[r2SCAN+rVV10] initially bare cubic TaN(100), after replacing 7.8 N per nm² by 2 O each, 0.77 nm² cell (remark: a rebuilt layer, which a real surface needn't reach; from a provisional projection; r2SCAN+rVV10's magnetism here may be an artefact; the slab may be too thin; the starting surface has a lower form): mean O-Ta ICOHP (added O bonded to 2 Ta) = -6.94 eV, mean O-Ta bond order ICOBI (added O bonded to 2 Ta) = 0.90